BaIrRh2In4 (space group R-3m), (10-10) surface, 6.5 Å film by PET-OMat-S (machine-learned potential) => surface formation energy 0.96 J m-2
triclinic IrPS$_{3}$Se (space group P$\bar{1}$) by r2SCAN+D3(BJ) => lattice constant a 5.870 Å, b-axis length 6.817 Å, length of lattice vector c 6.817 Å
In2Al2BAs5 (space group R3m) by MACE-MPA-0 (machine-learned potential) => cell volume per atom 24.0 A^3/atom
RuCu3Al4 (space group P4/mmm), Si substituting for Al, 1 in 16 by DFT (PBEsol) => DOS within ~0.4 eV of E$_{F}$ 0.331 states/eV per atom
Cu2ZnHg3B2Se8 (space group C2) by GW (G0W0@r2SCAN) => calculated band-gap energy 0.45 eV
CrAl3, (0001) film, about 9 Å thick, with Zn for the outermost Al by r2SCAN meta-GGA => magnetization M 0.94 μ_B/atom
orthorhombic Pt$_{3}$Ge$_{2}$ (space group Cmcm), As$_{\mathrm{Ge}}$ (7-fold site), 1/12 substitution by DFT (PBEsol) => ΔE$_{sub}$ 0.57 eV
trigonal SrLaPt$_{2}$P$_{2}$ (11$\bar{2}$0) surface (space group P$\bar{3}$m1), film thickness 4.1 Å by HSE06 hybrid DFT (remark: doubtful: it includes the strain energy of another functional's geometry) => surface formation energy 1.14 J m-2
tetragonal YGa$_{5}$Al (space group P4/mmm), Ga$_{\mathrm{Y}}^{0}$, 28 atoms per supercell by MS-PBEl => DOS within ~0.4 eV of E$_{F}$ 0.383 states/eV per atom
cubic Ba$_{2}$LuBiO$_{6}$ (space group Fm$\bar{3}$m), V$_{\mathrm{O}}^{0}$, 30 atoms per supercell by r2SCAN meta-GGA => average nearest-neighbor outward relaxation at the defect site 0.045 Å, largest displacement of a host atom 0.387 Å
Er2O2Se (space group P-3m1) by r2SCAN-L => magnetization M 1.19 μ_B/atom
BiIn$_{2}$SbTe$_{6}$, V$_{\mathrm{Te}}^{0}$ (site 1 of 6) in a sheet, 20 atoms per supercell by r2SCAN meta-GGA => thickness excluding van der Waals radii 7.462 Å, average nearest-neighbor outward relaxation at the defect site 0.103 Å, largest displacement of a host atom 0.757 Å
BiAs3S6 (space group P21/m), sheet, 1 layer by HSE06+D3 => calculated smallest direct gap 1.629 eV
tetragonal Al$_{10}$As$_{8}$BiP (space group P$\bar{4}$) by PET-OMat-S+D3(BJ) (machine-learned potential) => Voigt–Reuss–Hill shear modulus 38.92 GPa, Hill Young's modulus E$_{H}$ 98.64 GPa, highest Gamma-point phonon wavenumber of the calculated cell 402.2 cm-1, ΔH$_{mix}$ relative to Al$_{5}$As$_{4}$Bi (I$\bar{4}$) and Al$_{5}$As$_{4}$P (I$\bar{4}$) 9.123 meV atom⁻¹, isotropic Poisson ratio (VRH) 0.267, longitudinal acoustic velocity (polycrystalline average) 5.566 km s⁻¹
tetragonal CaNiGe (100) surface (space group P4/nmm), film thickness 8.3 Å by HSE06 hybrid DFT (remark: doubtful: it includes the strain energy of another functional's geometry) => surface formation energy 0.89 J m-2
triclinic WReS$_{4}$ (space group P$\bar{1}$), 2D sheet, 1 monolayer by rVV10 (remark: doubtful: the gap is so narrow that the bands may be crossed or inverted) => calculated band-gap energy 0.12 eV
CsRb3Zn2Sn2 (space group Pm), Li substituting for Zn, 1 in 8 by r2SCAN meta-GGA => lattice constant a 6.899 Å, b-axis length 6.789 Å, length of lattice vector c 7.384 Å, ⟨d$_{NN}$⟩ (dopant site, 2-fold coordination) 2.713 Å, ΔV/V (per-atom volumes) 0.686 %
hexagonal Sc$_{3}$CoIn (space group P6$_{3}$/mmc) by HSE06 hybrid DFT => calculated band-gap energy 0.00 eV
monoclinic Au$_{6}$In$_{2}$BiSb$_{3}$ (space group Pm) by PET-OMat-S (machine-learned potential) => bulk modulus 74 GPa
InAl3N4 (space group Amm2), neutral Al vacancy (site 2 of 2), 32-atom cell by RS-DDH (remark: doubtful) => calculated width of the largest electronic gap close to E$_{F}$ 1.005 eV
monoclinic NaAuI$_{3}$ (010) surface (space group C2/m), film thickness 8.1 Å by r2SCAN meta-GGA => E$_{vac}$ − E$_{VBM}$ 6.55 eV
BaCaZn, thin film exposing the (110) face, ~11 Å thick, outermost Ba replaced by La by DFT (PBEsol) => work function φ 3.09 eV
tetragonal NiAu$_{4}$ (space group I4/m) by DFT-LDA => calculated band-gap energy 0.00 eV
trigonal LaPtSbO$_{6}$ (11$\bar{2}$0) surface (space group P312), film thickness 5.3 Å by r2SCAN+rVV10 => electron affinity 5.08 eV
tetragonal La$_{2}$Pd$_{3}$IrSn$_{4}$ (space group P$\bar{4}$m2), V$_{\mathrm{Sn}}^{0}$ (site 1 of 3), 30 atoms per supercell by DFT (PBEsol) (remark: doubtful: the cell's symmetry or starting geometry may have kept it from a lower structure) => DOS within ~0.4 eV of E$_{F}$ 0.676 states/eV per atom
tetragonal AgGaSn$_{2}$ (space group P4/mmm), Ge$_{\mathrm{Sn}}$, with 25% germanium by WC => DOS within ~0.4 eV of E$_{F}$ 0.352 states/eV per atom
RuIr$_{2}$Co, thin film exposing the (100) face, approximately 8 Å in thickness, {110}-oriented in the parent tetragonal frame, nickel in place of the outermost ruthenium by r2SCAN meta-GGA => calculated band-gap energy 0.00 eV
monoclinic Cd$_{8}$S$_{3}$Se$_{3}$Te$_{2}$ (space group Pm) by r2SCAN meta-GGA => calculated width of the largest electronic gap close to E$_{F}$ 0.872 eV, calculated E$_{gap}$ (HOMO-LUMO) 0.872 eV
cubic PtSbSe (001) surface (space group P2$_{1}$3), film thickness 6.3 Å by rev-vdW-DF2 => DOS within ~0.2 eV of E$_{F}$ 0.721 states/eV per atom
rhombohedral RhCo$_{2}$Al$_{4}$ (space group R$\bar{3}$m), V$_{\mathrm{Co}}^{0}$, 28-atom supercell, elemental reference states by optB88-vdW (remark: doubtful: it includes the strain energy of another functional's geometry) => defect formation energy 0.84 eV
trigonal Co$_{6}$PdNi (11$\bar{2}$0) surface (space group P3m1), film thickness 5.0 Å by DFT (PBEsol) => work function φ 4.59 eV
tetragonal SrZn$_{2}$As$_{2}$ (100) surface (space group I4/mmm), film thickness 8.0 Å by DFT (PBEsol) (remark: doubtful: the gap is so narrow that the bands may be crossed or inverted) => calculated band-gap energy 0.07 eV